First-principles data

With PBE, we obtain for an ultrathin sheet of trigonal MoSeTe [P-3m1] (3 ML) a computed lowest direct band-gap energy E<sub>dir</sub> of 1.218 eV.
Calculations on the (010) face of monoclinic intermetallic RuIr<sub>5</sub> [C2/m] (d<sub>slab</sub> = 8.1 Å) with LDA yield a γ<sub>surf</sub> of 3.6 J/m^2.
Calculations on hexagonal intermetallic NiAl<sub>7</sub> [P-6m2] with PET-OMat-S (machine-learned potential) yield a Hill shear modulus of 10.60 GPa, a VRH-averaged elastic modulus E of 30.51 GPa, a single-crystal elastic constant C11 of 125.6 GPa, a single-crystal elastic constant C12 of 75.56 GPa, a single-crystal elastic constant C13 of 59.95 GPa and a single-crystal elastic constant C33 of 117.2 GPa.
Calculations on K2PtC2 [P-3m1] with HSE06@PBE yield a computed lowest direct band-gap energy E<sub>dir</sub> of 1.743 eV.
Calculations on N substituting for O in Y2BiO2 [I4/mmm] (under -0.75% of biaxial strain in the (001) plane (on the ordered crystal's own axes), 1 in 10) with r2SCAN yield a substitutional energy of 4.3 eV.
With PBEsol, we obtain for the (010) face of monoclinic intermetallic Zr<sub>2</sub>NiZnAl<sub>2</sub> [C2/m] (d<sub>slab</sub> = 3.8 Å) a DOS within ~0.2 eV of E<sub>F</sub> of 0.975 states/eV per atom.
Calculations on orthorhombic intermetallic WMo [Cmme] with PBEsol yield a mean atomic volume of 15 Å³ per atom.
With PET-MAD-S 1.6 (machine-learned potential), we obtain for monoclinic Al<sub>5</sub>PAs<sub>4</sub> [Cm] a ΔH<sub>f</sub> of -0.6 eV/atom.
Calculations on a neutral Sn vacancy in rutile SnO2 [P42/mnm] (under +2% of biaxial strain in the (001) plane, 24-atom cell) with LDA yield a net spin magnetic moment per cell of 3.969 Bohr magnetons and a largest atomic spin magnetic moment of 0.604 Bohr magnetons.
Calculations on the (11-20) face of hexagonal cadmium(II) telluride [P6<sub>3</sub>mc] (d<sub>slab</sub> = 9.2 Å) with PBE yield an ionisation energy of 5.4 eV. Experiment gives CdTe (F-43m) an ionisation energy of 5.7 eV.
With optB88-vdW, we obtain for SnSb2STe3 [Cm] a computed band gap E<sub>g</sub> of 0.0 eV.
Calculations on a neutral missing vanadium atom (Va<sub>V</sub>) in AlB2-type vanadium diboride (24-atom supercell) with r2SCAN yield a mean outward displacement of first-shell atoms from the defect site of -0.030 Å and a largest displacement magnitude among host-lattice atoms of 0.033 Å.